[PBEsol ΔSCF on r²SCAN+rVV10 geometries] adsorbate-free Mo (110) facet, surface Mo atom (bonded to 10 Mo, and to F of the adsorbate; 0.1 Å above the adsorbate-free surface's top heavy atom; one of 5 alike) beside intact adsorbed WF6, adsorbed at an areal density of 0.89/nm² (remark: its lab check passed, but had no case like this; partly dissociated, with a bond stretched by over 18%; at best metastable, as a reacted form is lower): core-level Mo 3d5/2 binding energy (from the Fermi level, calibrated to one measured line) = 227.89 eV, core-level Mo 3d5/2 binding-energy shift (relative to the substrate's own line) = 0.00 eV